Formula & Space group & Case & Theory & Remark & Result \\
\hline
ZrAuIn intermetallic & F$\bar{4}$3m & (331)-oriented surface & r2SCAN & may be polar & surface energy 1.7 J/m2 \\
HfMoAl & Amm2 & - & r2SCAN & - & ratio of the second-greatest to the greatest of the three principal plasma energies 0.98; share of sunlight that a flat surface absorbs 39 %; transmittance of daylight through a film 200 nm thick 0.00 %; plasmonic quality −ε1/ε2 at 555 nm 0.12; reflectance at 555 nm 58 %; contrast of the reflectance between polarisations at 555 nm 1 points \\
Bi2MgSnO6 & R3 & - & HSE06 & - & computed band gap 4.2 eV \\
NbFeGe (niobium iron germanide) & Ima2 & spin polarization neglected & r²SCAN+rVV10 & - & volume 14 Å³/atom \\
Cs2SnSe3 & C2/m & (11-1) surface & r²SCAN+rVV10 & - & surface energy 0.2 J/m2 \\
NdHBr2 & P6_3/mmc & - & r²SCAN+rVV10 & - & density 5.28 g/cm³; energy above competing phases -57 meV/atom \\
ordered AlSb$_{0.5}$P$_{0.5}$ & P$\bar{4}$m2 & - & HSE06 & - & computed least direct gap 1.24 eV; density 3.49 g/cm³; energy above competing phases 77 meV/atom \\
ordered Mg$_{0.125}$Zn$_{0.875}$O & P3m1 & - & Boltzmann equation in the hybrid HSE06 & - & ratio of the best direction's lattice thermal conductivity to the worst's at 300 K by the Boltzmann equation in HSE06 1.12; lattice thermal conductivity in HSE06 at 300 K in the worst direction 33.1 W/(m K); mean width of the phonons, as a share of their frequency, at 300 K by the Boltzmann equation in HSE06 0.90 %; mean lattice thermal conductivity at 300 K by the Boltzmann equation in HSE06 34.40 W/(m K) \\
Ba$_{2}$Ru$_{3}$O$_{10}$ (barium ruthenium oxide) & C2/m & (100)-oriented surface & r2SCAN & - & surface energy 0.6 J/m2 \\
Al2Si2O7 & C2/m & - & r2SCAN & - & bulk modulus 195 GPa \\
CuCrO$_{2}$ (copper chromium oxide) & R$\bar{3}$m & - & Boltzmann equation in r²SCAN+U & - & share of the lattice thermal conductivity that is tunnelling between modes at 300 K by the Boltzmann equation in r2SCAN+U 0.22 %; mean width of the phonons, as a share of their frequency, at 300 K by the Boltzmann equation in r2SCAN+U 0.92 % \\
YSiH & Cmcm & - & r2SCAN & - & volume 15 Å³/atom \\
Lu$_{2}$Hf$_{2}$O$_{7}$ (lutetium hafnium oxide) & C2/m & - & r2SCAN & - & electronic permittivity by r2SCAN 3.49 \\
CdCuAgSiTe$_{4}$ & I$\bar{4}$ & - & r2SCAN & - & bulk modulus 48 GPa \\
palladium gold telluride Pd8AuTe2 & C2/m & - & r2SCAN & - & volume 17 Å³/atom \\
Ni2PdSi & Cmcm & - & r2SCAN & - & phonon-limited resistivity at 300 K along the best direction in r2SCAN, with any correction for spin-orbit coupling 9.54 μΩ cm \\
YMnFeO$_{5}$ (yttrium manganese iron oxide) & Pbam & - & r²SCAN+U & - & net magnetic moment 0.2 μB/atom \\
NiGeO$_{3}$ & R$\bar{3}$ & - & HSE06, on the structure from r²SCAN, of the electrons alone, at long wavelengths & - & birefringence 0.003; refractive index 2.015 \\
Ba$_{3}$Ga$_{2}$O$_{6}$ (barium gallium oxide) & I4/mmm & - & r2SCAN & - & shear modulus 49 GPa; Young's modulus 128 GPa \\
Ni$_{2}$Ru intermetallic & C2/m & - & r²SCAN, with independent particles & - & film's extinction coefficient k at 193 nm 2.01; film's refractive index n at 193 nm 1.15; thickness for an optical density of 3 at 193 nm 55 nm \\
LaAgO2 & R-3m & - & r2SCAN & - & lattice thermal conductivity in its best direction at 300 K by the Boltzmann equation in r2SCAN 9.46 W/(m K) \\
NbMo$_{2}$O$_{6}$ (niobium molybdenum oxide) & P4$_{2}$/mnm & - & HSE06 & - & computed least direct gap 1.01 eV \\
Cs$_{3}$BAsP & Cc & - & r2SCAN & - & shear modulus 7 GPa; Young's modulus 17 GPa \\
Tl2Se5 & C2/m & (010) surface & r2SCAN & - & surface energy 0.1 J/m2 \\